Calculated properties

Within rev-vdW-DF2, one Sb atom on free-standing pristine monolayer 1H-NbS2 (where it lands) (remark: the same calculation in r2SCAN+rVV10 missed its lab check) is found to have a distance from the sheet's mid-plane of 2.99 Å.